DFT results

SrMg3TiN4 (space group Cm, no. 8); a learned potential, on a structure that the potential relaxed and DFT didn't; volume after relaxation with a machine-learning interatomic potential instead of DFT 13.32 Å³/atom; MLIP formation energy (MLIP-relaxed structure, no DFT relaxation) -1.141 eV per atom; MLIP energy above competing phases (MLIP-relaxed structure, no DFT relaxation) 37 meV/atom
Sn3O4 (space group P2_1/c, no. 14); r2SCAN+rVV10; formation enthalpy -1.64 eV per atom